Formula & Symmetry & System & Functional & Remark & Result \\
\hline
adsorbed O$_{3}$ on Ir(111) (cyclopentadienyl precoverage 1.9 nm⁻²) & - & lateral cell area: 1.61 nm² & rev-vdW-DF2 & includes a transfer of charge that depends on the cell, and is probably overstated; an adsorbed state may be short-lived; only a state on top of the layer, and a chemisorbed one may have been missed; it may split as it lands; the layer has a lower arrangement that the search missed & q$_{ads}$ (Bader) -0.54 e; change in work function due to adsorption 0.89 eV; maximum harmonic vibrational wavenumber of the adsorbate 1023 cm^-1 \\
diamond(111) with complete H termination of the top C atoms, one H each & - & ordered monolayer of the alkyne C10H18 (C-H* + R-C≡CH → C-CH=CHR*, R = octyl), areal density 5.21 nm⁻², 2-molecule supercell & r2SCAN+rVV10 on rev-vdW-DF2 geometries & this kind of calculation missed its lab check; such changes were mostly too negative & ΔΦ (vacuum level shift, no band bending) -0.36 eV \\
fragmentation of adsorbed CH$_{2}$CCH into CH$_{2}$C and CH adspecies on Al-terminated Ni$_{2}$Al$_{3}$(10$\bar{1}$1) & - & - & r2SCAN+rVV10//rev-vdW-DF2 & not checked against measurements & reaction energy E$_{rxn}$, non-interacting separate adsorbates -0.97 eV \\
outward hopping of N at the Sc termination of ScSi(010) & - & axes c < a < b, 1.7 N atoms/nm², from its most stable site 2.15 to 4.3 Å deep to that up to 2.15 Å deep & r2SCAN+rVV10 on rescaled rev-vdW-DF2 geometries & not checked against measurements; run without spin, though it may be magnetic & overall electronic energy barrier (w/o ZPVE) 1.06 eV \\
the gas-phase ligand exchange RhF6 + Ga(CH3)3 → Rh(CH3)F5 + Ga(CH3)2F & - & - & r2SCAN-D4 on a saddle from the learned potential OrbMol-v2 & not checked against measurements; DFT didn't confirm this saddle & transition-state electronic energy relative to the separated reactants (quartet path, step 2 of 2) -194.6 kJ/mol \\
amorphous gallium-zinc oxide (5:1 Ga:Zn) & - & Ga atom (neighbours O at 1.88, 1.92, 1.93, 1.94 and 1.97 Å; nearest metal Ga at 2.79 Å; 2.29 Å from the defect) at interstitial H (charge +1; as a hydroxyl; nearest metals Ga at 2.3 Å, Ga at 2.3 Å, Ga at 2.5 Å, Ga at 3.3 Å and Ga at 3.3 Å) & LAK on r2SCAN geometries & such values missed their lab check; a learned potential made the glass & quadrupole interaction constant C_Q of the ⁷¹Ga nucleus 24.7 MHz; electric field gradient asymmetry parameter 0.48 \\
GaN & P6$_{3}$mc & primary N recoil, B4 (wurtzite) structure, knock-on atom with 4 bonds to Ga, 192-atom box at 0 K, knock-on direction [-0.79 -0.21 1 -0.34], 40° from aiming at a first neighbour, Ga atom at forward distance 1.5 Å and lateral offset 1.2 Å & r2SCAN molecular dynamics & - & peak kinetic energy of any non-PKA atom (11.9 eV recoil) 1.4 eV; peak kinetic energy of any non-PKA atom (14.3 eV recoil) 2.3 eV; peak kinetic energy of any non-PKA atom (17.2 eV recoil) 1.6 eV; peak kinetic energy of any non-PKA atom (20.6 eV recoil) 2.3 eV; peak kinetic energy of any non-PKA atom (24.8 eV recoil) 3.8 eV; peak kinetic energy of any non-PKA atom (29.7 eV recoil) 6.8 eV \\
6L WS$_{2}$ with AbA-BcB-CaC-AbA-BcB-AbA stacking & - & site letters run upward through the stack, cations lowercase and anions uppercase & rev-vdW-DF2 with spin-orbit coupling & not checked against measurements & ΔV (electrostatic potential averaged over atomic sites, layer 2 − layer 1, counted from the bottom) -51.7 mV; ΔV (electrostatic potential averaged over atomic sites, layer 3 − layer 2, counted from the bottom) -60.6 mV; ΔV (electrostatic potential averaged over atomic sites, layer 4 − layer 3, counted from the bottom) -60.7 mV; ΔV (electrostatic potential averaged over atomic sites, layer 5 − layer 4, counted from the bottom) -59.8 mV; ΔV (electrostatic potential averaged over atomic sites, layer 6 − layer 5, counted from the bottom) 50.7 mV \\
wurtzite-structure GaN containing 4.17 at.% calcium and 4.17 at.% tin relative to total cations & - & zero stress, single Ga$_{44}$Ca$_{2}$Sn$_{2}$N$_{48}$ SQS, monodomain state & LDA & not checked against measurements & piezoelectric constant e$_{33}$ 0.90 C/m2; piezoelectric constant e$_{31}$ -0.48 C/m2; piezoelectric constant e$_{15}$ -0.34 C/m2; effective thin-film piezoelectric coefficient e$_{31}$,f -0.74 C/m2 \\
Si0.5Ge0.5(100), with OH on each dimer's Si and H on its Ge, on alternate sides of the row & - & O atom (bonded to 2 Si of the surface) of adsorbed atomic O, coverage 0.82 per nm² & r2SCAN+rVV10 & one random arrangement of the alloy; a bond of the surface opens & min. O-Si bond length (to surface) 1.63 Å; longest O–Si(surf) bond length 1.66 Å; height above the topmost non-hydrogen atom of the adsorbate-free surface -1.6 Å \\
a shorted capacitor of tetragonal (P4mm) PbTiO3 (001) between RuO2-ended SrRuO3(001) electrodes & - & 17 cation planes thick, ending in PbO, cubic perovskite SrRuO3 strained to fit the film, abrupt single-domain model, with La in place of all the outermost cations at its top interface, polarized away from the top interface, reached by spontaneous reversal from the opposite polarity, planes counted from the interface that the polarization points away from & r2SCAN+rVV10 & not checked against measurements & average cation Bader charge in cation layer 7 1.43 e; average cation Bader charge in cation layer 8 2.30 e; average cation Bader charge in cation layer 9 1.43 e; average cation Bader charge in cation layer 10 2.30 e; average cation Bader charge in cation layer 11 1.43 e; average cation Bader charge in cation layer 12 2.30 e \\
Mo3Al & Pm-3n & Mo migration by the vacancy mechanism, self-diffusion & r²SCAN & not checked against measurements; an upper bound; activation energies built on it missed their lab check & migration barrier in all three dimensions 3.52 eV \\
amorphous In-Zn oxide (In:Zn = 5:1) & - & In atom (bonded to 6 O; 3.87 Å from the defect) at an O vacancy (charge +2; the missing O was bonded to 3 In; nearest metals In at 1.9 Å, In at 2.0 Å, In at 2.2 Å, In at 3.7 Å and In at 3.9 Å) & r²SCAN & such values missed their lab check, which had only other elements; a learned potential made the glass & nuclear quadrupole interaction constant C_Q(¹¹⁵In) -260 MHz; electric field gradient asymmetry parameter 0.33 \\
H$_{2}$O$_{2}$/HF(aq) oxidation of Si(OH)$_{3}$-H (Si-H bond) & - & 3 additional explicit water molecules, 1 M preassociated etchant, stepwise oxidation & DLPNO-CCSD(T)/CBS//B3LYP-D4 plus ωB97M-V/SMD solvation & this method missed its lab check & free energy of the pre-reaction complex with respect to the isolated reactants at 25 °C 25.6 kJ/mol; G(TS1) − G(separated reactants) for Si–O bond formation with H transfer at 25 °C 72.8 kJ/mol; ΔG$_{IM}$ relative to the sum of the isolated reactants (adduct intermediate, T = 25 °C) 69.2 kJ/mol; ΔG(TS2) vs. separated reactants (O–H formation, Si–H and O–O scission, H transfer, 25 °C) 117.6 kJ/mol; ΔG$_{PC}$ relative to isolated reactants (T = 25 °C) -476.3 kJ/mol \\
Si_Al–C_N pair at the 180° (11$\bar{2}$0) domain wall in wurtzite AlN & - & one defect pair per 107 Å² of armchair inversion boundary, overall charge 0, nonpolar parent-cell positions (0.333, 0.667, 0) and (0.333, 0.667, -0.5) & r2SCAN+rVV10 & not checked against measurements & defect binding energy at the domain wall, where positive values favor binding 0.041 eV; absolute value of the defect energy difference between the two domains 0.757 eV \\
O vacancy with added H near the amorphous ZrO$_{2}$/amorphous Al$_{2}$O$_{3}$ interface & - & in the amorphous Al$_{2}$O$_{3}$, 0.1 Å away from interface 1 & TASK & one site in one model; a metastable level in HSE06; the passivant doesn't stay bonded at the defect; the defect moves or rebonds away from this site; a nearby site is lower; a lower state of another sort isn't counted; includes a wider rearrangement of the stack; the same calculation in HSE06 missed its lab check & trap energy E$_{T}$ − E$_{V}$ for the +2/+1 transition, with respect to the a-ZrO$_{2}$ valence band 2.37 eV \\
LaF$_{3}$(0001) facet & - & ligand transfer F* + SiHCl3 → Cl* + SiHFCl2, which hands Cl to a top La atom (originally bonded to 9 F), A = 1.33 nm² per surface cell & ωB97M-V//r2SCAN+rVV10 & not checked against measurements; other bonds change too & adsorption energy before reaction (negative if bound) -0.81 eV; energy of the separated products relative to the separated reactants -0.70 eV; energy of the adsorbed products relative to the separated reactants, before desorption -1.25 eV; E$_{des}$ of the gaseous product 0.55 eV \\
($\bar{1}$11) face of monoclinic-phase HfO$_{2}$ hydroxylated to 2.3 terminal and 2.3 bridging OH nm⁻² with 2.3 coadsorbed H$_{2}$O nm⁻² & - & surface Hf atom (bonded to 7 O; 2.0 Å below the adsorbate-free surface's top heavy atom) beside reacted HCl (split into Cl (on Hf) and H (on O)), adsorption density 0.76 nm⁻² & r2SCAN ΔSCF on r2SCAN+rVV10 geometries & its lab check passed, but had no case like this; its calibration, in a metal, may not carry over; other products may be lower; less sure for a transition metal in a compound & Hf 4f7/2 BE (vs. E$_{vac}$ of the adsorbate-free surface, one-point calibration to experiment) 21.11 eV \\
Al$_{6}$Re & Cmcm & oxygen-vacancy pair (O$_{\mathrm{i}}$–V$_{\mathrm{Al}}$), Al vacancy, Wyckoff position 8f & PBEsol + defect scattering theory & not checked against measurements; only the initial slope, as a whole at.% may add far less; only metastable, as the same atoms are lower as a pair & Tr(Δρ$_{0}$)/(3c) (c → 0) 65.7 μΩ cm per at.% \\
alpha-NbO2 & I41/a & interstitial Cr & r²SCAN & this charge state isn't settled & closest chromium–oxygen distance, charge state +6 1.96 Å; closest chromium–oxygen distance, charge state +5 1.96 Å; closest chromium–oxygen distance, charge state +1 2.00 Å \\
bare (010) face of beta-Ga$_{2}$O$_{3}$ & - & surface O atom (bonded to 2 Ga, and to Ti of the adsorbate; 0.1 Å above the adsorbate-free surface's top heavy atom) beside the adsorbed product of the step TiCl4 → TiCl3* + Cl*, adsorption density 0.73 nm⁻² & r2SCAN+rVV10 & the surface is metastable, as it has a lower form; the product may have lower forms & smallest bonded O–Ga distance 1.91 Å; maximum O–Ga bond length 2.04 Å; oxygen–titanium bond distance to the adsorbate 1.88 Å \\
amorphous HfAl2O5 & - & reaction Hf-O + NH3 → Hf-NH2 + H-O of one molecule with one Hf-O bond, at one 3.89 Å bond picked for a low transition state, with the attacked Hf bonded to 6 O, and the leaving O to 1 Al and 2 Hf at angles of 64°, 67° and 134° to the bond, before the molecule comes & r2SCAN+rVV10 & a learned potential made the glass & partial charge of the attacked hafnium from Bader analysis 2.59 e; atoms-in-molecules (AIM) net charge of the leaving oxygen -1.45 e \\
Al$_{0.67}$Sc$_{0.33}$N in the NaCl (B1) structure containing 8.33% zinc and 8.33% hafnium on the metal sites & - & cell and ions relaxed to zero stress, single Al$_{24}$Sc$_{16}$Hf$_{4}$Zn$_{4}$N$_{48}$ SQS cell & r2SCAN+rVV10 & - & ECN of Hf 5.9; mean bond length of hafnium atoms 2.161 Å; ECN of N 5.7; mean bond length of nitrogen atoms 2.125 Å \\
H at an interstitial site in amorphous Sn-Zn oxide (Sn:Zn = 1:2 at. ratio) & - & site average & DD-PBE0 + transition-state theory with r2SCAN prefactors & a learned potential made the glass; not checked against measurements; only 6 of 18 sites gave a value; in r2SCAN it would probably ionise first at some sites & log10 of the rate in Hz at 100 °C for the lowest-barrier hop that takes H off a metal and into a hydroxyl, charge -1 2.6; log10 of the rate in Hz at 250 °C for the lowest-barrier hop that takes H off a metal and into a hydroxyl, charge -1 5.7; log10 of the rate in Hz at 400 °C for the lowest-barrier hop that takes H off a metal and into a hydroxyl, charge -1 7.5 \\
Ga dangling bond back-bonded to three As atoms near the Al$_{2}$O$_{3}$/In$_{0.5}$Ga$_{0.5}$As(110) interface & - & 1.2 Å into the In0.5Ga0.5As from interface 1, the upper (110) face of In0.5Ga0.5As against Al2O3, total charge 0, reaction: Ga• + NH3 → Ga-NH2 + H & LC-ωPBE & one path at one site in one model; the dangling bond's spin starts on another atom; the released atom ends up bonded, not free; not checked against measurements & E$_{a}$,fwd 1.30 eV; barrier height for the reverse reaction 1.89 eV; energy of reaction (final minus initial state) -0.60 eV \\
clean Ni(111) & - & ordered monolayer of the alcohol C8H18O (R-OH → RO* + ½ H2, R = octyl), areal density 5.5 nm⁻², 2-molecule supercell & optB88-vdW on rev-vdW-DF2 geometries & not checked against measurements; noisy by about 0.05 eV & work function of the bare surface 5.39 eV \\
*Rh(CH$_{3}$)(PF$_{3}$)$_{2}$ + *H → *Rh(PF$_{3}$)$_{2}$ + *CH$_{4}$ on Rh(100) & - & - & optB88-vdW//rev-vdW-DF2 & the same calculation in rev-vdW-DF2 missed its lab check; a bond is so stretched that an adsorbate may be little more than its pieces; the barrier may be far too high, as the path may not begin at the reactant's lowest pose & activation energy relative to the separately adsorbed reactants 0.68 eV \\
amorphous In-Zn oxide (In:Zn = 1:5) & - & Zn atom (bonded to 3 O; to 4 O without the defect; 3.40 Å from the defect) at an O vacancy with one H 2.2 Å away (charge -1; as H on metal; the missing O was bonded to 4 Zn; the metals nearest to the vacant site are Zn at 1.6 Å, Zn at 1.6 Å, Zn at 1.9 Å, Zn at 2.3 Å and Zn at 3.4 Å) & HSE06 on r2SCAN geometries & such values missed their lab check; a learned potential made the glass; it may ionize in a larger cell; metals trap two of the electrons, and in HSE06 such forms are almost never as stable as charge +1 & ⁶⁷Zn quadrupole coupling constant (C_Q) 55.5 MHz \\
thermal ALD of MoSi2 on Mo/Si-terminated tetragonal MoSi2(110) from Mo(N(CH3)2)4, then SiH3Cl & - & doses: 10 Pa for 2 s then 100 Pa for 10 s, with 5 s purges & a mean-field microkinetic model on optB88-vdW//rev-vdW-DF2 (worse than guessing on published processes) & this model missed its lab check; growth from the precursor alone may be false; the model has no sink for the precursor's carbon, so any that stays limits growth; some by-products' volatility is assumed; saturation is unsure, as dense layers rebuild the surface; unlimited, CVD-like growth from an endless supply of gas, with solid C favoured; the precursor alone deposits more if its residues can form a compound; not yet steady & net Mo GPC at 300 °C 0.80 atoms/nm²; net Si GPC at 300 °C 1.6 atoms/nm² \\
the aqueous equilibrium [Ce(C2H3O2)2(H2O)6]⁺ + C2H3O2⁻ ⇌ [Ce(C2H3O2)3(H2O)4] + 2 H2O & - & ligand, in any protonation state: acetate & ωB97M-V/SMD//B3LYP-D4 with no outer waters & this method missed its lab check; the method's mean absolute error on like measurements is 9.3 log units & common logarithm of the equilibrium binding constant at 25 °C 5.1; ΔG° of reaction at 25 °C -28.8 kJ/mol \\
MoC & P$\bar{6}$m2 & iridium diffusion by exchange with a vacancy, substitutional on the C site, paired with V_C & RPBE on r2SCAN geometries & not checked against measurements; an upper bound; activation energies built on it missed their lab check & activation energy for migration within the (001) plane 2.95 eV; upper bound on the migration barrier for three-dimensional diffusion 4.16 eV; maximum saddle-point energy of the dopant-moving jumps, with the lowest dopant–vacancy pair as zero 1.41 eV \\
tetragonal HfO$_{2}$:Y,Mo (P42/nmc, 6.25% Y and 3.12% Mo relative to all cations) & - & cell and ions relaxed to zero stress, single Hf$_{29}$Y$_{2}$MoO$_{64}$ SQS cell & LDA & not checked against measurements; the tetragonal cell has distorted in this method & shortest lattice parameter of the pseudocubic cell 5.037 Å; intermediate-length cell edge in the pseudocubic setting 5.059 Å; longest pseudocubic lattice parameter 5.079 Å \\